| Formula | System | Functional | Result |
|---|---|---|---|
| gaseous In(OH)3 | name: trihydroxoindium | ωB97X-D3(BJ) | central atom–ligand distance d(In–O) 1.971 Å; oxygen–indium–oxygen angle 120 deg |
| the transition state in the aqueous cleavage of the In-O bond of In(OH)2(H2O)-OSi(OH)3 (a cluster model of a silicate of In) by OH⁻ | 3 further explicit waters, etchant at 1 mol/L, hydrolysis; at this point: In-O breaks | B3LYP-D4/C-PCM | indium–oxygen separation along the bond to the leaving group 2.933 Å; magnitude of the unstable-mode frequency 46 cm^-1 |